Simulation summary

According to r2SCAN on r2SCAN+rVV10 geometries, a surface N atom (bonded to 3 Ga, and to B of the adsorbate; level with the adsorbate-free surface's top heavy atom) beside reacted B2H6 (rearranged) on bare, unpassivated (10-10) GaN (coverage 1.01 per nm²) (remark: other products may be lower) has a Q_Bader of N (ground state) of -1.79 e and an atoms-in-molecules (AIM) charge on N with the core vacancy present and its charge counted of -1.46 e.
According to r2SCAN on r2SCAN+rVV10 geometries, an N atom (in C2CoNO3; bonded to O and Co) of the adsorbed product of the step Co(CO)3(NO) → Co(CO)2(NO)* + CO on hydroxylated monoclinic HfO2(-111), with 2.3 terminal OH and 2.3 bridging OH per nm² (coverage 0.76 per nm²) (remark: the product may have lower forms) has a Q_Bader of N (ground state) of 0.07 e.
At the r2SCAN on r2SCAN+rVV10 geometries level, an N atom (bonded to 2 C and Ta, and to Si of the surface; one of 2 alike) of intact adsorbed Ta(NtBu)(NEt2)3 on bare (0001)-oriented β-Si3N4 surface (coverage 0.67 per nm²) (remark: the surface is metastable, as it has a lower form) shows a Q_Bader of N (ground state) of -1.45 e, an atoms-in-molecules (AIM) charge on N with the core vacancy present and its charge counted of -1.29 e, a Bader electron gain ΔN of the adsorbate in response to core ionization (overestimates the transferred charge) of 0.17 and a difference between the highest and lowest initial-state N 1s shifts of like atoms of 0.24 eV.